Formula; Space group; System; Theory; Remark; Surface energy [J/m2]
(0001) BiTiRuO6 surface; P312, no. 149; -; r²SCAN; may be polar; 1.13
(001) Sr3Bi4 surface; Cmcm, no. 63; -; r²SCAN; -; 0.42
Tc3CoRu9; Pm; (001) surface; r²SCAN; -; 2.68
(110) chalcopyrite CdSnAs2 surface; I-42d, no. 122; -; r²SCAN+rVV10; -; 0.68
(311) cubic Laves phase GdNi2 surface; -; -; r²SCAN; -; 1.54
(112) Pb3Sn surface; P-4m2, no. 115; -; r²SCAN+rVV10; -; 0.32
(122) Nb12InSn3 surface; Pmmm, no. 47; -; r²SCAN; -; 1.95
(20-1) Al3AsTe3 surface; Cm, no. 8; -; r²SCAN+rVV10; may be polar; 0.60
(10-1) BiSb15Br48 surface; Cm, no. 8; -; r²SCAN+rVV10; -; 0.21
(10-13) La3TeS2 surface; P-3m1, no. 164; -; GGA-PBEsol; -; 0.80
(011) SrGd2BeO5 surface; Pna2_1, no. 33; -; r²SCAN; may be polar; 1.23
(121) Ga3Mo(NO2)4(NO3)16 surface; P1, no. 1; -; r²SCAN+rVV10; perhaps lowered by a distortion; 0.21